{"formula": "SiH3(NEt2) adsorbed on bare α-Al2O3(0001)", "case": "non-dissociative adsorption, θ = 0.73 nm⁻²", "xc": "rev-vdW-DF2//r2SCAN+rVV10", "remark": "not checked against measurements; partly dissociated, with a bond stretched by over 18%; at best metastable, as a reacted form is lower in r2SCAN+rVV10", "adsorption energy, defined as E(adsorbate/surface) − E(surface) − E(free adsorbate) [eV]": -2.18}
{"formula": "c-silicon", "case": "interstitial Mo, net spin moment: 1 μB for charge +1, 0 μB for charge 0", "xc": "HISS", "remark": "such barriers missed their lab check, and real ones can be far lower", "E_b (Marcus), hole capture, q = 0 [eV]": 0.47}
{"formula": "non-crystalline In–Ga–Zn oxide with [In]:[Ga]:[Zn] = 1:1:2", "case": "Ga atom (bonded to 4 O; 2.60 Å from the defect) at interstitial H (charge +1; as a hydroxyl; nearest metals Ga at 2.4 Å, Ga at 2.6 Å, In at 2.8 Å, Zn at 3.1 Å and In at 3.3 Å)", "xc": "DFT (r2SCAN)", "remark": "such values missed their lab check; a learned potential made the glass", "⁷¹Ga quadrupole coupling constant (C_Q) [MHz]": -18.9, "EFG asymmetry parameter η": 0.52}
{"formula": "monoclinic IGZO", "sg": "P2/m", "case": "Al atom occupying a Zn lattice site neighboring a vacant O site, cations ordered, O site, first shell of 3 In + 1 Zn with mean distance 2.12 Å, m_tot = 1 μB at q = +2 and 0 μB at q = +1, metastable (not lowest-energy) state at q = +1", "xc": "DFT (r2SCAN)", "remark": "one charge is never the lowest (negative U); the pair isn't bound at some charges; such energies were too low in their lab check", "Franck-Condon photoionization energy for electron release from charge +1 [eV]": 1.09, "photon energy of vertical emission on hole capture at charge +1, if radiative [eV]": 0.70}
{"formula": "atomic N adsorbed on hydroxylated monoclinic HfO2(-111), with 2.3 terminal OH and 2.3 bridging OH per nm²", "case": "areal density of adsorbates: 0.76 nm⁻²", "xc": "rev-vdW-DF2//r2SCAN+rVV10", "remark": "not checked against measurements; a bond of the surface opens", "adsorption energy, defined as E(adsorbate/surface) − E(surface) − E(free adsorbate) [eV]": -2.00, "E(adsorbate/surface) − E(surface) − ½E(N2) [eV]": 3.15}
{"formula": "amorphous indium gallium oxide with an atomic In:Ga ratio of 1:2", "case": "Ga atom (bonded to 4 O at 1.82 to 1.87 Å) (the higher in coupling of 2 such), quenched sample no. 2, free of defects", "xc": "DFT (r2SCAN)", "remark": "such values missed their lab check; a learned potential made the glass", "⁷¹Ga quadrupole coupling constant (C_Q) [MHz]": 12.7, "EFG asymmetry parameter η": 0.33}
{"formula": "pristine TiN (100) facet", "case": "surface Ti atom (bonded to 5 N, and to O of the adsorbate; 0.1 Å below the adsorbate-free surface's top heavy atom; one of 2 alike) beside intact adsorbed tBuCOOH, adsorbed at an areal density of 0.86/nm²", "xc": "PBEsol ΔSCF on r2SCAN+rVV10 geometries", "remark": "its lab check passed, but had no case like this; at best metastable, as a reacted form is lower", "binding energy offset of the titanium 2p3/2 photoemission peak from the substrate's own peak [eV]": 0.06}
{"formula": "pristine GaN (10-10) facet", "case": "C atom (in C2H3O2; bonded to 3 H and C) of reacted acetic acid (split into C2H3O2 (on Ga) and H (on N)), adsorbed at an areal density of 1.01/nm²", "xc": "HSE06 ΔSCF on r2SCAN+rVV10 geometries", "remark": "its lab check passed, but had no case like this; other products may be lower", "C 1s core ionization energy (relative to the vacuum level of the surface with no adsorbate, calibrated using one experimental peak) [eV]": 290.69}
{"formula": "gas-phase reaction CH2I2 → CHI2 + H", "xc": "a collision-limit estimate on ωB97M(2)//PBE0-D3(BJ)", "remark": "not checked against measurements", "log10 of the upper limit to the high-pressure-limit rate constant (s⁻¹) at 200 °C": -27.5, "log10 of the upper limit to the high-pressure-limit rate constant (s⁻¹) at 300 °C": -19.7, "log10 of the upper limit to the high-pressure-limit rate constant (s⁻¹) at 400 °C": -14.2}
{"formula": "Si nitride Si-N bond cleavage by HF2⁻ (Si(NH2)F2-NH2 cluster, aqueous phase)", "case": "extra explicit waters: 3, etchant: 1 M, mechanism: associative", "xc": "PBE0-D3(BJ)/SMD//B3LYP-D4", "remark": "this method missed its lab check; ωB97M-V's Si-N barriers are far below those from measured etch rates", "activation free energy at 25 °C (largest rise from the reactants or any earlier minimum) [kJ mol⁻¹]": 41.4, "log10 of the per-bond transition state theory rate in s⁻¹ at 25 °C in 1 M etchant": 5.5}
{"formula": "ZnEt2 adsorbed on bare Cu2O(111)", "case": "non-dissociative adsorption, θ = 0.81 nm⁻²", "xc": "ωB97M-V//r2SCAN+rVV10", "remark": "not checked against measurements; at best metastable, as a reacted form is lower in r2SCAN+rVV10", "adsorption energy, defined as E(adsorbate/surface) − E(surface) − E(free adsorbate) [eV]": -1.90}
{"formula": "Pca2₁ ZrO2 with 6.25% Er on cation sites, compensated by vacancies on 1.56% of O sites", "case": "(111) film, 0% biaxial strain, Zr30Er2O63 SQS cell, single domain, axis 1 = long axis, axis 3 ∥ P (fluorite reference)", "xc": "r2SCAN+rVV10", "piezoelectric tensor component e33 at fixed internal coordinates [C/m2]": 0.61, "piezoelectric tensor component e33, internal-displacement contribution [C/m2]": -2.04, "clamped-ion C33 [GPa]": 417}
{"formula": "amorphous In-Ga-Zn oxide (In:Ga:Zn = 5:1:3)", "case": "8 Ga atoms, defect-free, quenched sample 3", "xc": "HSE06 on r2SCAN geometries", "remark": "such values missed their lab check; a learned potential made the glass", "absolute gallium-71 quadrupolar coupling C_Q averaged over all gallium atoms [MHz]": 14.9, "mean absolute value of C_Q (eQV_zz/h) for ⁷¹Ga in the 4 GaO4 units [MHz]": 12.7, "mean absolute value of C_Q (eQV_zz/h) for ⁷¹Ga in the 4 GaO5 units [MHz]": 17.1}
{"formula": "SiC", "sg": "F-43m", "case": "interstitial H at the intrinsic stacking fault on (111), charge +1", "xc": "r2SCAN (VASP)", "remark": "not checked against measurements; uncertain by about 0.01 eV from the potential step across the fault", "minimum segregation energy over sites in the planar fault, for the side of the polar fault on which the defect has the lower energy, negative if bound to the fault [eV]": 0.031, "dopant segregation energy at the most favorable site near the fault, taken from the side of the polar fault with the lower dopant energy, negative values meaning segregation is favored [eV]": -0.015}
{"formula": "splitting of chemisorbed CH3CHC into adsorbed CH2CHC and a hydrogen adatom on Al-terminated Al3Ti(110)", "xc": "RPBE//rev-vdW-DF2", "reaction barrier measured from the adsorbed reactant [eV]": 1.35}
{"formula": "gas-phase dissociative electron attachment e⁻ + SeH(iPr) → Se(iPr) + H⁻", "xc": "CCSD(T)//ωB97X-D3(BJ)", "remark": "not checked against measurements", "thermodynamic threshold energy at 0 K [eV]": 2.50}
{"formula": "gaseous CdI", "case": "name: cadmium monoiodide", "xc": "r2SCAN-D4//ωB97X-D3(BJ)", "remark": "not checked against measurements; probably a little low, as the bonds to iodine come out too short", "VEA [eV]": 2.00, "anion vertical electron detachment energy (VEDE) [eV]": 2.55}
{"formula": "thermal ALD of NiSi on Ni/Si-terminated NiSi(111) from Ni(iPr-amd)2, then SiH3N(CH3)2", "case": "doses: 10 Pa for 2 s then 100 Pa for 10 s, with 5 s purges, iPr-amd: N,N'-diisopropylacetamidinate", "xc": "a mean-field microkinetic model on RPBE//rev-vdW-DF2 (worse than guessing on published processes)", "remark": "this model missed its lab check; growth from the precursor alone may be false; the precursor already loosens a ligand as it lands; the model has no sink for the precursor's carbon, so any that stays limits growth; no growth of NiSi; that may be false, as this functional puts deposition too far uphill", "net number of Ni atoms deposited per unit area per cycle at 300 °C [atoms/nm²]": 0.00, "net number of Si atoms deposited per unit area per cycle at 300 °C [atoms/nm²]": 0.00, "net number of Ni atoms deposited per unit area per cycle at 400 °C [atoms/nm²]": 0.00, "net number of Si atoms deposited per unit area per cycle at 400 °C [atoms/nm²]": 0.00}
{"formula": "pristine RuAl (110) facet", "case": "surface Al atom (bonded to 6 Ru and 3 Al, and to In of the adsorbate; level with the adsorbate-free surface's top heavy atom; one of 2 alike) beside reacted InMe3 (split into CH3In (on Al and Ru) and 2 × CH3 (on Al and Ru)), adsorbed at an areal density of 1.00/nm²", "xc": "RPBE ΔSCF on r2SCAN+rVV10 geometries", "remark": "its lab check passed, but had no case like this; other products may be lower", "binding energy offset of the aluminum 2p3/2 photoemission peak from the substrate's own peak [eV]": 0.26}
{"formula": "bare Ru(0001) surface", "case": "reaction C6H13S* + H2O → HexSH + OH* at a full inhibitor layer of hexanethiol (bound by HexSH → C6H13S* + ½ H2; 5.7 per nm²), cell footprint 1.57 nm², gas pressure set to 10 Pa", "xc": "transition-state theory on optB88-vdW//r2SCAN+rVV10", "remark": "r2SCAN+rVV10 missed its lab check on layers' densities and losses; a higher saddle may lie on the way; the loss may only thin the layer", "log₁₀ of the net reaction rate per surface site (s⁻¹) at 150 °C, side reactions ignored": -24.0, "log₁₀ of the net reaction rate per surface site (s⁻¹) at 250 °C, side reactions ignored": -18.0, "log₁₀ of the net reaction rate per surface site (s⁻¹) at 350 °C, side reactions ignored": -14.0, "log₁₀ of the net reaction rate per surface site (s⁻¹) at 450 °C, side reactions ignored": -11.1}
{"formula": "beta-Si3N4", "sg": "P63/m", "case": "interstitial H next to interstitial H, charge -1, spin 1/2, about Cs symmetry, nucleus: H with 1 H at 0.74 Å, part of the defect, 2.84 Å from the atom with the most spin, mean of 2 alike", "xc": "DD-PBE0 on HSE06 geometries", "remark": "this charge is never the stable one", "¹H Fermi contact coupling [MHz]": -0.31, "electron–nuclear dipolar coupling A_dip of ¹H (A∥ = A_iso + 2A_dip) [MHz]": 2.09, "Voronoi spin population of the atom [electrons]": 0.000}
{"formula": "a Si dangling bond (backed by three Si) near the interface of HfO2/nitrided SiO2 on Si(001)", "case": "1.1 Å into the Si from interface 1, the upper (001) face of Si against SiO2, Fermi level at the VBM of Si, against H2 molecules", "xc": "DFT (r2SCAN)", "remark": "one site in one model; not checked against measurements", "formation energy of the charge state +1 defect from the hydrogen-passivated site [eV]": 0.57, "formation energy of the charge state 0 defect from the hydrogen-passivated site [eV]": 0.68, "formation energy of the charge state -1 defect from the hydrogen-passivated site [eV]": 1.15}
{"formula": "cubic boron nitride", "sg": "F-43m", "case": "under uniaxial tension along [111], all other stress components relaxed", "xc": "DFT-PBEsol", "true tensile stress at 1% strain [GPa]": 9.47, "true tensile stress at 2.5% strain [GPa]": 22.6, "true tensile stress at 5% strain [GPa]": 41.2, "true tensile stress at 7.5% strain [GPa]": 54.8, "true tensile stress at 8.8% strain [GPa]": 58.9, "true tensile stress at 10% strain [GPa]": 61.3}
{"formula": "asymmetric 46.8° grain boundary (1 -12 8)/(14 -3 2) (Σ19) in fcc Cu", "xc": "LAK + Landauer transport", "remark": "the same calculation in r2SCAN missed its lab check", "AR [fΩ m²]": 0.127, "mean electron reflectance with the (1 -12 8) grain as the incident side [%]": 14.0, "mean electron reflectance with the (14 -3 2) grain as the incident side [%]": 11.3, "Landauer conductance per unit cross-sectional area [×10¹⁵ S/m²]": 0.9986}